compound	space group	case	theory	remark	∫(ρ↑ − ρ↓) dV over the atom's Voronoi cell [electrons]	s-orbital spin population in the atom's PAW sphere [electrons]	net p-electron spin within the atom's projector augmented-wave sphere [electrons]
diamond cubic elemental silicon	No. 227	platinum interstitial defect, charge +1, spin 1/2, about C2h symmetry, nucleus: Si with 4 Si at 2.32 to 2.58 Å and 1 Pt at 2.39 Å, with the most spin, mean of 2 alike	HSE06 hybrid DFT	probably depends on the cell's size	0.114	0.003	0.045